{"compound": "amorphous La0.6Si0.4O1.7/GaN stack", "method": "r2SCAN with hybrid band edges", "remark": "a learned potential made the glass", "valence band discontinuity (barrier for holes) [eV]": 0.787}
{"compound": "interface of Al0.4375Ga0.5625N with In0.0625Al0.6875Ga0.25N grown on AlN(10−10)", "method": "HSE06 + spin-orbit coupling", "conduction band lineup (In0.0625Al0.6875Ga0.25N measured from Al0.4375Ga0.5625N) [eV]": 0.027, "computed E_g(Al0.4375Ga0.5625N) [eV]": 4.329, "computed E_g(In0.0625Al0.6875Ga0.25N) [eV]": 4.415}
{"compound": "RuO2 on AlN(000-1)", "method": "r2SCAN with HSE06 band edges", "remark": "this method failed its lab check", "E_c − E_F at the interface [eV]": 3.90, "E_F − E_v at the interface [eV]": 1.71}
{"compound": "LaMg2 (110) [Fd-3m] on NiAl (110) [Pm-3m]", "method": "r2SCAN+rVV10", "work of separation (WoS) [J/m²]": 2.26, "shortest film–substrate distance [Å]": 2.50, "work function of LaMg2 minus that of NiAl [eV]": -1.72}
{"compound": "interface between In0.5Al0.5As and the InP(001) substrate", "method": "DFT-r2SCAN", "valence band lineup (In0.5Al0.5As measured from InP) [eV]": 0.15, "conduction band lineup (In0.5Al0.5As measured from InP) [eV]": 0.27}
{"compound": "BaTiSi3O9 (0001) [P-6c2] on Rb2S3 (110) [Cmc21]", "method": "r2SCAN+rVV10", "work of separation (WoS) [J/m²]": 0.45, "shortest film–substrate distance [Å]": 2.57, "interface dipole (ID) [eV]": 1.23}
{"compound": "Bi (01-12) [R-3m] on ZrO2 (11-1) [P21/c]", "method": "r2SCAN+rVV10", "shortest film–substrate distance [Å]": 2.53, "interface dipole (ID) [eV]": 0.03}
{"compound": "Nb3Te contact on H-terminated diamond (100)", "method": "DFT-r2SCAN", "interfacial energy [J/m²]": 0.30}
{"compound": "YIr2 on SiGe(110)", "method": "DFT-r2SCAN", "interfacial energy [J/m²]": 0.15}
{"compound": "Ge in place of Ga or In at the interface of TiN(001) on In0.5Ga0.5As(001)", "system": "0.72×10¹⁴ per cm²", "method": "DFT-r2SCAN", "remark": "an idealized interface; this method failed its lab check on Si and Ge", "impurity segregation energy (interface minus bulk In0.5Ga0.5As) [eV]": -0.36}
{"compound": "ZnSe (100) [F-43m] on an AlGaAs2 (001) [P-4m2] [zincblende (100)] substrate, fit 4", "method": "r2SCAN+rVV10", "remark": "not checked against measurements", "valence band lineup (ZnSe measured from AlGaAs2) [eV]": -0.31, "conduction band lineup (ZnSe measured from AlGaAs2) [eV]": 0.10}
{"compound": "TmMg (100) [Pm-3m] on K2S3 (010) [Cmc21]", "method": "r2SCAN+rVV10", "remark": "this method failed a lab check: work of separation", "work of separation (WoS) [J/m²]": 3.57}
{"compound": "NiSi contact on Si (100), with interfacial O", "method": "r2SCAN with HSE06 band edges", "remark": "this method failed its lab check", "E_c − E_F at the interface [eV]": 0.61, "E_F − E_v at the interface [eV]": 0.51}
{"compound": "interfacial Bi occupying an Ge-or-Si site in the C49-TiSi2(010)/Si0.5Ge0.5(001) contact", "system": "2D concentration of 1.62×10¹⁴ atoms per cm²", "method": "DFT-r2SCAN", "remark": "the reference site may not be converged; a lone dopant may differ; an idealized interface; this method failed its lab check", "dopant partitioning energy, C49-TiSi2 relative to Si0.5Ge0.5 [eV]": 1.42}
{"compound": "ScPd3 (100) [Pm-3m] on MgSe (100) [Fm-3m]", "method": "r2SCAN+rVV10", "remark": "this method failed a lab check: work of separation", "work of separation (WoS) [J/m²]": 1.51}
{"compound": "P63/mmc Ta4AlC3(0001) on I4/mmm MoSi2(001)", "method": "r2SCAN+rVV10", "work of separation (WoS) [J/m²]": 4.46, "shortest film–substrate distance [Å]": 2.42, "work function of Ta4AlC3 minus that of MoSi2 [eV]": 0.33}